Simulation summary

| Compound | Space group | Case | Method | Remark | Result |
|---|---|---|---|---|---|
| amorphous Al2O3 layer between (001)-oriented TiN electrodes | - | Al atom (bonded to 5 O at 1.94 to 2.08 Å and 1 N at 2.04 Å; 2.3 Å into the amorphous Al2O3 from the electrode's outer plane) in a stack | PBEsol ΔSCF on r²SCAN geometries | atoms' shifts narrowly missed their lab check; one small model of the interface; the stack has a lower, rebuilt form; the shift's zero is unsure by a few tenths of an eV; the frozen core made Al's shifts 12% off in test molecules | core-level Al 2p binding-energy shift (relative to the mean line 3 to 5.5 Å from the metal in the amorphous Al2O3) 0.03 eV; initial-state part of the Al 2p shift (relative to the mean line 3 to 5.5 Å from the metal in the amorphous Al2O3) 0.59 eV; final-state (screening) part of the Al 2p shift (relative to the mean line 3 to 5.5 Å from the metal in the amorphous Al2O3) -0.56 eV |
| non-crystalline In-Ga oxide of metal composition In:Ga = 1:5 | - | Ga atom (bonded to 4 O; 3.86 Å from the defect) at an O vacancy holding one H (charge -1; as H on metal; the missing O was bonded to 1 In and 3 Ga; nearest metals Ga at 1.5 Å, Ga at 2.1 Å, Ga at 2.1 Å, In at 2.3 Å and In at 3.5 Å) | HSE06 on r²SCAN geometries | such values missed their lab check; a learned potential made the glass; metals trap two of the electrons, and in HSE06 such forms are almost never as stable as charge +1 | quadrupole coupling C_Q of ⁷¹Ga 25.0 MHz |
| gaseous InH3(py) | - | name: trihydrido(pyridine)indium | ωB97M-V without VV10//ωB97X-D3(BJ) | - | dipole moment 6.41 D |
| H interstitial in an amorphous In-Ga mixed oxide (In:Ga = 3:1 by moles of metal) | - | -1 charge state, H coordinated by three In (1.92, 1.94, 2.43 Å) and 2.44 Å from the closest O | r2SCAN meta-GGA | a learned potential made the glass; this method's wavenumbers just missed their lab check | highest harmonic wavenumber of H 1475 cm-1; Bader charge of H -0.49 e |
| surface reaction MoO2Cl2(ads) + H(ads) → MoO2Cl(ads) + HCl(ads) on Mo(110) | - | - | optB88-vdW//rev-vdW-DF2 | the same calculation in rev-vdW-DF2 missed its lab check; probably too high; only an estimate, as no saddle converged | activation barrier from the separately adsorbed reactants 2.47 eV |
| alpha-quartz silica | No. 154 | carbon incorporated on the silicon sublattice paired with sulfur incorporated on the oxygen sublattice, charge +1, C1 symmetry, local vibrational mode: the highest of 2, mainly a stretch of O-C | r2SCAN meta-GGA | its lab check passed, but had no case like this | isotope shift of the harmonic wavenumber (¹³C in place of ¹²C at the defect's C) -38.5 cm-1; isotope shift of the harmonic wavenumber (¹⁸O in place of ¹⁶O at an O 1.28 Å from the defect's C) -17.0 cm-1 |
| polar Pca2₁ phase of HfO2 with 6.25 cat.% Al and compensating vacancies on 1.56% of O sites, the Al filling adjacent cation planes perpendicular to b in turn | - | Hf30Al2O63 supercell, zero stress | DFT-LDA | not checked against measurements | lattice constant a 5.176 Å; lattice constant b 4.966 Å; lattice constant c 4.999 Å |
| gas-phase O⁺ formation via e⁻ + MnO → Mn + O⁺ + 2e⁻ | - | - | r²SCAN-D4//ωB97X-D3(BJ) | not checked against measurements | thermochemical threshold energy at 0 K 18.51 eV |
| HfZrO4 (HZO) | No. 4 | boron incorporated on the oxygen sublattice, ordered alloy, 2a site coordinated by 2 Zr, 1 Hf and 1 O at an average distance of 2.21 Å | r²SCAN with HSE06 band edges | a charge may not be stable; such peaks were too low in GaN | emission peak if radiative (hole capture at charge +2) 2.38 eV |
| amorphous InGaZnO4 | - | Zn atom (neighbours O at 1.96, 1.97, 1.97 and 2.08 Å; H at 1.73 Å; nearest metal Zn at 2.79 Å; 1.73 Å from the defect) at interstitial H (charge 0; as H on metal; nearest metals Zn at 1.7 Å, Zn at 1.8 Å, In at 2.4 Å, Zn at 2.5 Å and In at 3.2 Å) | LAK on r²SCAN geometries | a learned potential made the glass; the isotropic part lacks core polarization; this form is never the stable one in HSE06 | isotropic ⁶⁷Zn hyperfine coupling -37.3 MHz; principal ⁶⁷Zn hyperfine value (smallest in size) -24.6 MHz; principal ⁶⁷Zn hyperfine value (middle in size) -34.8 MHz; principal ⁶⁷Zn hyperfine value (largest in size) -52.4 MHz |
| CoSi2 (cobalt disilicide) | - | loosely packed step along the [11-2] direction on the (111) facet, fluorite structure, unreconstructed, terrace ending in a whole Si-Co-Si layer, one layer high, from the vicinal (153) surface with terraces 5.6 Å wide, second lowest-energy edge termination in PBEsol at midway chemical potentials, whose least coordinated atom is Si with 5 neighbours, stoichiometric, for the Si atom with 8 neighbours within 2.76 Å | GGA-PBEsol | - | outward displacement from the bulk site (normal to the vicinal surface) 0.08 Å; mean change in its bond lengths from the bulk 0.9 % |
| Ge (germanium) | No. 227 | Ge knock-on, T = 0 K, 144 atoms, CN = 4 (Ge), initial velocity along [0.69 1 -0.38], 54° off the PKA→bonded neighbor vector, impact parameter b = 1.3 Å to Ge 4.5 Å ahead | r²SCAN molecular dynamics | not checked against measurements; may depend on the cell's size, as an interstitial ended nearer an image of its vacancy; from the kinematics of one head-on collision with a free atom | minimum Xe ion energy to give the threshold recoil (for any lasting damage) 28.3 eV; minimum electron energy to give the threshold recoil (for any lasting damage) 557 keV |
| the reactant complex of the gas-phase ligand exchange WCl6 + AlH3 → WHCl5 + AlH2Cl | - | singlet | ωB97X-D3(BJ) | - | Al-Cl distance (bond that the reaction forms) 2.48 Å; Al-Cl Mayer bond order (bond that the reaction forms) 0.36 |
| AlH3(NMe3) adsorbed on Ir(111), with a quarter layer of O in fcc hollows (2×2) | - | intact molecule, surface coverage 0.98 nm^-2 | r²SCAN+rVV10 | at best metastable, as a reacted form is lower in r2SCAN+rVV10 | deformation energy of the surface 0.01 eV; deformation energy of the adsorbate 0.09 eV; interaction energy of the deformed adsorbate and surface -0.69 eV; nonlocal dispersion term of the adsorption energy -0.44 eV |
| YAl3N4 | Cm | B on N's site, an ordered alloy, on the 2a site with 2 Al + 2 Y neighbours at a mean 1.99 Å, in the growth that favours it most, with chemical potentials relative to the elements of -0.57 eV for B and -2.89 eV for N | r²SCAN with HSE06 band edges | the host itself is unstable; the chemical potentials are unsure; not checked against measurements | formation energy with Fermi level in mid gap 1.04 eV |
| CsCl-type NiAl(110) / 4 atomic planes of bcc Ta(110) / CsCl-type NiAl(110) junction | - | listed from the bottom up, matched at 4:6:4 surface cells, each crystal's close-packed rows turned from the last one's by 16° then 16° | r²SCAN + Landauer transport | this method missed its lab check on sharp joins of pure metals; an idealized interface | specific resistance 1.96 fΩ m²; mean electron reflection probability 66.8 %; Landauer conductance per area 0.3410 ×10¹⁵ S/m² |